tetragonal Zr₂PdPtCu₂In₂ (space group P4̄m2, no. 115) ((1,1) superlattice) was studied in r2SCAN meta-GGA, where its average DOS within approximately ±0.4 eV of the Fermi level equals 0.407 states/eV per atom.

Within PET-OMat-S (machine-learned potential), tetragonal TaNi₃Al₂ (space group P4/mmm, no. 123) is found to have a compression modulus of 173 GPa.

orthorhombic PtPdNiAl (space group Pmmm, no. 47) was studied in GGA-PBEsol, where its theoretical density equals 12.13 g/cm^3, its average nearest-neighbor distance equals 2.622 Å, its a-axis length equals 3.549 Å, its unit-cell parameter b equals 3.861 Å, its unit-cell edge length c equals 3.869 Å and its average distance from Al to its 12 nearest neighbors equals 2.660 Å.

AuAlS2 (space group P3m1) was studied in DSH, where its theoretical bandgap equals 2.36 eV.

Within PET-OMat-S (machine-learned potential), Na2SrSeS (space group P3m1) (3 + 3 superlattice) is found to have a V/N of 26.7 Å³/atom.

Within MACE-MPA-0+D3(BJ) (machine-learned potential), BaSrOTe (space group P4/nmm) (1 + 1 superlattice) is found to have a ΔH_f of -2.32 eV per atom.

Within r2SCAN meta-GGA, rhombohedral Nb₂Ru₃Ge₂ (space group R3m, no. 160) is found to have a ΔH_f of -0.47 eV per atom.

ScTiRuCo (space group P4mm) was studied in r2SCAN meta-GGA, where its theoretical density equals 7.023 g/cm^3, its average nearest-neighbor distance equals 2.650 Å, its a-axis length equals 3.094 Å, its unit-cell edge length c equals 6.242 Å and its average distance from Ti to its 14 nearest neighbors equals 2.827 Å.

Within r2SCAN meta-GGA, monoclinic LuScMn₂Ru₂Si₂Ge₂ (space group P2, no. 3) ((2,2) superlattice) is found to have an average DOS within approximately ±0.4 eV of the Fermi level of 0.372 states/eV per atom, a spin polarisation in the vicinity of the Fermi level of 9.55 % and a max. atomic spin moment m_s of 3.240 μ_B.

Within r2SCAN+D3(BJ), tetragonal SmBiO₂Br₂ (space group P4mm, no. 99) ((1,1) superlattice) is found to have a max. atomic spin moment m_s of 4.881 μ_B.

Within r2SCAN+rVV10, rhombohedral Sr₃Pb₃Sn₂O₂ (space group R3̄m, no. 166) ((2,2) superlattice) (remark: doubtful: it includes the strain energy of another functional's geometry) is found to have a ΔH_f of -1.08 eV per atom.

Within GGA-PBEsol, tetragonal Ti₃MoCu₂ (space group P4/mmm, no. 123) is found to have a compression modulus of 152 GPa.

Within HSE06 hybrid DFT, tetragonal KCuC₂ (space group P4₂/mmc, no. 131) is found to have a lowest photon energy hν with α ≥ 10 μm⁻¹ of 3.631 eV, a 589 nm reflectivity of 8.936 %, an optical constant n at 589 nm of 1.853, an extinction coefficient k at 589 nm of 0.000, an optical constant n at 193 nm of 1.383 and an extinction coefficient k at 193 nm of 0.535.

trigonal Zr₆CN (space group P312, no. 149) was studied in GGA-PBEsol, where its average DOS within approximately ±0.4 eV of the Fermi level equals 0.862 states/eV per atom.

tetragonal Ta₂VMn (space group P4/mmm, no. 123) was studied in SevenNet-0 (machine-learned potential), where its V/N equals 14.9 Å³/atom.

Within SevenNet-0 (machine-learned potential), ScIr2Ge (space group I4/mmm) is found to have a ΔH_f of -0.72 eV per atom.